Compound, Space group, System, Functional, DP constant for holes [eV]
tetragonal ordered Mg₀.₅Hg₀.₂₅Cd₀.₂₅Se, I-42m, -, "strained cells' levels (r2SCAN, without spin-orbit coupling)", 1.0
CuMgInTe3, C2221, "temperature: 600, bands: hse06, carriers: holes, doping: 19", "strained cells' levels (r2SCAN, without spin-orbit coupling)", 1.1
tetragonal TlLaTe₄, P4/nbm, -, "strained cells' levels (r2SCAN, without spin-orbit coupling)", 2.6
orthorhombic SrAg₂GeS₄, I222, -, "strained cells' levels (r2SCAN, without spin-orbit coupling)", 3.1
monoclinic Sr₂GaGeP, P2₁/m, -, "strained cells' levels (r2SCAN, without spin-orbit coupling)", 2.6
half-Heusler ScRhTe, -, -, "strained cells' levels (r2SCAN, without spin-orbit coupling)", 1.6
orthorhombic MgCd₂Se₃, Imm2, -, "strained cells' levels (r2SCAN, without spin-orbit coupling)", 1.5
hexagonal Sr₃Ir(CN)₃, P6₃/m, -, "strained cells' levels (r2SCAN, without spin-orbit coupling)", 2.1